Computed values

formula & symmetry & case & theory & remark & result & measured \\
\hline
Ni$_{7}$In$_{3}$(010) surface & C2/m & 7.6 Å slab & r2SCAN meta-GGA & - & surface energy 1.69 J/m² & - \\
Ti$_{5}$Nb & Amm2 & - & MS0 & - & density of states within about 0.2 eV of the Fermi level 1.206 states/eV per atom & - \\
Au$_{3}$Cu$_{2}$Ge(110) surface & P4/mmm & 4.4 Å slab & DFT (PBEsol) & - & work function 4.81 eV & - \\
NiCu$_{4}$Al$_{5}$(101) surface & P4/mmm & 5.8 Å slab & DFT-LDA & - & work function 4.45 eV & - \\
FrRbCu$_{2}$Te$_{2}$ & Cm & - & DFT (PBEsol) & without LO-TO splitting & top optical phonon 226 cm⁻¹ & - \\
frankdicksonite (barium fluoride) & - & - & r2SCAN+rVV10 & - & calculated band gap 7.30 eV & band gap = 10.59 eV \\
Au$_{2}$Ag$_{3}$ & R$\bar{3}$m & - & r2SCAN+SOC & - & density of states within about 0.2 eV of the Fermi level 0.258 states/eV per atom & - \\
Al$_{4}$Sb$_{3}$P & P$\bar{4}$3m & antimony-site tellurium, 1 of 24 replaced & r2SCAN meta-GGA & - & lattice constant a 6.000 Å; mean distance from the doped site to its 4 nearest neighbours 2.742 Å; change in volume per atom 0.091 % & - \\
Hf3Pt4Si4 & C2/m & - & DFT-LDA & - & density of states within about 0.4 eV of the Fermi level 0.322 states/eV per atom & - \\
Ca2Mg4Zn & R-3m & (0001) surface, 7.4 Å film & vdW-DF2 & doubtful & work function 3.66 eV & - \\
Ba$_{3}$LaAg$_{4}$ & P4/mmm & neutral barium on the lanthanum site, 32-atom cell, chemical potentials of the pure elements & DFT (PBEsol) & - & defect formation energy 0.16 eV & - \\
Si$_{6}$CGe$_{5}$ & C2 & silicon-site aluminum (site 2 of 3), 1 of 24 replaced & r2SCAN meta-GGA & - & lattice constant a 11.91 Å; lattice constant b 5.352 Å; lattice constant c 7.554 Å; mean distance from the doped site to its nearest neighbour 2.070 Å; change in volume per atom 0.411 % & - \\
calcium metavanadate & C2/m & calcium-site tantalum, x_Ta = 16.7% & HSE06 hybrid DFT & - & calculated gap between filled and empty levels 2.442 eV; net spin moment of the cell 3 μB; largest spin moment on one atom 0.760 μB & - \\
WMo4S4Se6 & Cm & sheet, 2 layers & HSE06+D3(BJ) & - & calculated band gap 1.67 eV & - \\
La2ZrTiO7 & Imma & neutral La-on-Ti antisite, 44-atom cell & r2SCAN meta-GGA & - & calculated widest gap near the Fermi level 3.241 eV; calculated gap between filled and empty levels 0.087 eV & - \\
TiRu5Si4 & P4/mmm & (101) surface, 5.8 Å film & r2SCAN meta-GGA & - & work function 4.34 eV & - \\
Ti3V2C5 & C2/m & - & r2SCAN+rVV10 & - & volume 9.6 Å³ per atom & - \\
Hf6O & C2/m & - & DFT (PBEsol) & - & density of states within about 0.4 eV of the Fermi level 0.651 states/eV per atom & - \\
NpPd$_{3}$(0001) surface & P6$_{3}$/mmc & 7.1 Å slab & DFT (PBEsol) & - & mean distance to the nearest neighbour 2.815 Å; distance between the film's outermost nuclei 4.957 Å; shortest distance between two atoms 2.799 Å & - \\
CaV$_{2}$Ga$_{4}$(101) surface & I4/mmm & 4.0 Å slab & HSE06 hybrid DFT & - & work function 4.49 eV & - \\
GaBi$_{2}$ & I4/mmm & - & HSE12s & - & calculated band gap 0.00 eV & - \\
WCuAl(0001) surface & P3$_{1}$12 & 10.6 Å slab & DFT-LDA & - & density of states within about 0.2 eV of the Fermi level 0.703 states/eV per atom & - \\
TiCuAl$_{5}$ & Cm & - & r2SCAN meta-GGA & - & density of states within about 0.4 eV of the Fermi level 0.543 states/eV per atom & - \\
Cs$_{2}$TlSb(100) surface & Imm2 & 13.8 Å slab & HSE06 hybrid DFT & - & electron affinity 1.41 eV & - \\
Pt$_{5}$Cu$_{3}$ & R$\bar{3}$m & - & EAM (force field) & - & volume 13.4 Å³ per atom & - \\
AlB$_{2}$N$_{3}$ & P6$_{3}$/mcm & 2D slab, layer count 5 & DFT-LDA & - & ionization potential 5.60 eV & - \\
Pt$_{2}$Cu$_{3}$ & P4$_{2}$/m & platinum-site gold, 1 of 12 replaced & HSE12s & - & density of states within about 0.4 eV of the Fermi level 0.288 states/eV per atom & - \\
BaPdP & P6$_{3}$/mmc & - & r2SCAN+SOC & - & density of states within about 0.2 eV of the Fermi level 0.603 states/eV per atom & - \\
CaRuO$_{4}$ & I4$_{1}$ & neutral interstitial calcium, 24-site supercell & HSE06 hybrid DFT & - & calculated widest gap near the Fermi level 0.861 eV; calculated gap between filled and empty levels 0.000 eV; net spin moment of the cell 2 μB; largest spin moment on one atom 0.929 μB & - \\
CaIrIn$_{2}$(010) surface & Cmcm & 10.4 Å slab & r2SCAN meta-GGA & - & calculated band gap 0.00 eV & - \\
α-lithium oxide & - & lithium-site scandium, 1 of 32 replaced & TASK & - & net spin moment of the cell 2 μB; largest spin moment on one atom 0.793 μB & - \\
HoCd$_{2}$ & P6/mmm & - & r2SCAN meta-GGA & - & density of states within about 0.2 eV of the Fermi level 1.746 states/eV per atom; mean Fermi velocity 2.027 10⁵ m/s; spin polarisation near the Fermi level -64.76 %; largest spin moment on one atom 3.801 μB & - \\